First-principles data

NH₄V₃O₇ (space group P1̄, triclinic); r2SCAN+U+rVV10; avg. Bader charge (N) -1.16 e; avg. Bader charge (H) 0.50 e; avg. Bader charge (V) 2.22 e; avg. Bader charge (O) -1.07 e